DFT results

a-InGaZnO$_{4}$ (low density, 5.53 g/cc), O atom (bonded to 2 In and 2 Zn; 2.64 Å from the defect) at an O vacancy (charge +2; the missing O was bonded to 3 In and 1 Ga; nearest metals Ga at 2.1 Å, In at 2.4 Å, In at 2.4 Å, In at 2.6 Å and In at 3.1 Å) by r²SCAN (remark: such values missed their lab check; a learned potential made the glass; the sign means little, as η is near 1) → ¹⁷O NMR quadrupolar coupling parameter C_Q 1.86 MHz, EFG tensor asymmetry 0.99